First-principles data

At the PBEsol on r²SCAN+rVV10 geometries level, an unsupported GaN(110) film (NaCl structure, Fm-3m, 5 cation layers) (adsorbate-free) (remark: not checked against measurements; unsure, as the film's gap is nearly or fully closed in r2SCAN+rVV10; it may have no barrier to the lower form; only metastable) shows a specific surface energy (mean of both faces) of 2.04 J/m², a formation energy E_f with respect to bulk wurtzite (P63mc) of 1513.9 meV per cation and an absolute vacuum-level difference between the two surfaces of 0.01 eV.